Calculated properties

compound & symmetry & system & theory & remark & result \\
\hline
ordered Hf0.875Zr0.125O2 & P-1 & Zr self-interstitial & r²SCAN with HSE06 band edges & further charges may be stable & unpaired electrons (charge +4) 0.00; unpaired electrons (charge +3) 1; unpaired electrons (charge +2) 0.00; unpaired electrons (charge +1) 1; unpaired electrons (charge 0) 0.00 \\
LiGeSe2 & P-1 & Ge vacancy, on the 2i (0.07, 0.62, 0.95) site & r²SCAN with HSE06 band edges & further charges may be stable & transition level above valence band (+2/+1) 0.36 eV; transition level below conduction band (+2/+1) 1.70 eV; transition level above valence band (+1/0) 0.58 eV; transition level below conduction band (+1/0) 1.48 eV; transition level above valence band (0/-2) 1.25 eV; transition level below conduction band (0/-2) 0.81 eV \\
Y2FeGa8 & P4/mmm & (101) surface, ending in half a plane of Ga over Ga and Y & r²SCAN & - & work function 3.79 eV \\
wurtzite-stannite Cu2MnGeS4 (010) surface & - & 2 S termination above 2 Cu, from the bulk band edges & r²SCAN & - & ionization potential 5.27 eV \\